Computed values

Within HSE, C1 In2 N1 Y6 (#123) is found to have a calculated electronic band gap of 0.00 eV.

Within GGA-PBEsol, Ag1 Pt2 (#65) (remark: doubtful: it relaxed to a cell whose proportions differ from the given one's by over 8%) is found to have a formation enthalpy of 0.05 eV atom⁻¹.

Within r²SCAN, Ba3Sc2Cr2As2O5 (I4/mmm) is found to have a volume of 18.0 Å³ per atom.

CoZn (Pmmn) (on the lattice of PdZn) was studied in HSE, where its calculated electronic band gap equals 0.00 eV.

Within PET-OMat-S (machine-learned potential), Cd1 Hg1 Se1 Te1 (#115) is found to have a volume of 33.4 Å³ per atom.

Within GGA-PBEsol, Re1 Ta4 Te10 (#8) is found to have a DOS near EF (about ±0.4 eV) of 0.520 states/eV per atom.

Within HSE06+D3, TeAsI (C2/m) is found to have a volume of 32.0 Å³ per atom.

Ni2 O6 Sc1 Ta1 (#146) was studied in CAM-B3LYP, where its Debye temperature derived from elastic moduli equals 553.0 K.

Within HSEsol, Co2 Cu3 Pt2 (#12) is found to have a calculated electronic band gap of 0.00 eV.

Within HSE, bcc Y (Im-3m) (at 2 GPa) is found to have an elastic stiffness c44 of 16.62 GPa and a νH of 0.416. Experimentally, Y (α, P63/mmc) at ambient pressure has a Poisson's ratio of 0.27.

Within PBE0, Cd5BeS3Se3 (P3m1) is found to have a calculated minimum direct band gap of 2.432 eV.

Within HSE, CsMg4SbAs2 (P4/mmm) (+1% biaxial strain in the (100) plane) is found to have a calculated minimum direct band gap of 1.569 eV, a directional harmonic mean hole mass ⟨1/mh*⟩⁻¹ of 0.417 m_0, a strain energy of 1.083 meV/atom and a mean in-plane normal stress in the tension-positive convention of 0.595 GPa.

Within LDA, KTaO3 (Pm-3m) (+1% biaxial strain in the (110) plane) is found to have a calculated electronic band gap of 1.98 eV. As measured, unstrained KTaO3 (cubic perovskite, Pm-3m) has a band gap of 3.65 eV (77 K, second of two analyses of same data, Faraday effect).

Within GGA-PBEsol, Ni1 O9 Sb2 Sr3 (#164) is found to have a DOS near EF (about ±0.4 eV) of 0.282 states/eV per atom, a spin polarisation in the vicinity of the Fermi level of -53.59 % and a maximum local spin moment of 1.542 μB.

Al2 Ni1 Sc1 (#63) (+2.4% axial strain in the [100] direction) was studied in LDA, where its DOS near EF (about ±0.2 eV) equals 0.475 states/eV per atom.

O8 Sn1 Sr4 W1 (#123) (ε = +4.5% along [100], all other strain components zero) was studied in LDA, where its DOS near EF (about ±0.4 eV) equals 0.242 states/eV per atom.

Ba2 Cd1 Sr1 Te4 (#74) (62% unlike-species pairs, Imma ordering) was studied in HSE, where its formation enthalpy equals -1.53 eV atom⁻¹.

F6 Ga1 Tl1 (#148) was studied in revTPSS (remark: doubtful: it includes the strain energy of another functional's geometry), where its formation enthalpy equals -2.16 eV atom⁻¹.

Within r²SCAN, Cd2 Pb4 S1 Se4 Te1 (#5) (under biaxial strain of +1.6% in the (100) plane) is found to have a strain energy of 2.778 meV/atom and a mean in-plane normal stress in the tension-positive convention of 1.022 GPa.

Ge1 Se4 Sr4 Te1 (#87) was studied in N12, where its formation enthalpy equals -1.42 eV atom⁻¹.

Within LDA, Zr3Rh (Pm-3n) is found to have a formation enthalpy of -0.38 eV atom⁻¹.

Within PET-OMAD-S (machine-learned potential), scheelite-type BaWO4 (I41/a) (started as I41/a) is found to have a bulk modulus B0 of 61 GPa. Experiment gives it a bulk modulus of 57 GPa.

Li2 Mg1 Se4 Sn1 (#82) was studied in MACE-MPA-0 (machine-learned potential), where its modulus of rigidity (Hill average) equals 13.71 GPa, its Young's modulus E in the Hill approximation equals 35.17 GPa, its elastic stiffness c11 equals 35.78 GPa, its elastic stiffness c12 equals 18.79 GPa, its elastic stiffness c13 equals 23.49 GPa and its elastic stiffness c33 equals 42.41 GPa.

As2 S1 Se2 (#12) was studied in LDA+SOC, where its directional harmonic mean hole mass ⟨1/mh*⟩⁻¹ equals 0.423 m_0.

Within LAK, NiCo2Ge2 (P4/mbm) is found to have a DOS near EF (about ±0.2 eV) of 0.675 states/eV per atom.

Within r2SCAN50, In2 N4 Sc1 Y1 (#25) is found to have a calculated minimum direct band gap of 5.309 eV.

Ag1 La3 Mg3 Pt2 (#189) was studied in PET-OMat-S (machine-learned potential) (remark: without LO-TO splitting), where its highest Γ-point phonon frequency equals 234 cm-1.

Cl3 Rb1 Sr1 (#148) was studied in evGW0@r2SCAN, where its calculated electronic band gap equals 8.33 eV.

Within GGA-PBEsol, Mn1 Ni2 Rh5 (#139) is found to have a calculated electronic band gap of 0.00 eV.

GaAl4N5 (I-4) (+2% uniaxial strain along [110]) was studied in HSE, where its calculated electronic band gap equals 4.48 eV.

Within r²SCAN, Ga2AlNAs2 (P3m1) is found to have an a of 3.752 Å, a cell length c of 18.49 Å, a ρ of 4.867 g/cm3 and an average nearest-neighbor distance of 2.193 Å.

Within GGA-PBEsol, K4AuCuAsP (Cm) (at 1 GPa) is found to have an electron band mass of 0.31 m_0.